Ca2MnIrO6 (P2_1/c) | DFT-r2SCAN | mean atomic volume: 10.9 Å^3/atom
Nb3SiN (Cmcm) | r2SCANh | mean atomic volume: 14.0 Å^3/atom
Cr8Mo7SbF48 (R-3) | r2SCAN+U | mean atomic volume: 13.0 Å^3/atom
Sr24CoIr7O48 (P-1) | DFT-r2SCAN | mean atomic volume: 14.0 Å^3/atom
Li2BaSiS4 (I-42m) | DFT-r2SCAN | mean atomic volume: 22.0 Å^3/atom
FeAl15Sb12As4 (R3m) | r2SCAN+rVV10 | mean atomic volume: 27.3 Å^3/atom
Ag2PbHgTe3S (Cm) | r2SCAN+rVV10 | mean atomic volume: 31.6 Å^3/atom
Ca3Sn2O7 (Cmc2_1) | r2SCAN0 | mean atomic volume: 12.8 Å^3/atom